First-principles data

According to r²SCAN, hafnium (P6$_3$/mmc) has an rms displacement of Hf along c at 298 K of 0.079 angstrom and an rms vibrational amplitude of hafnium in a direction perpendicular to c at 298 K of 0.077 angstrom.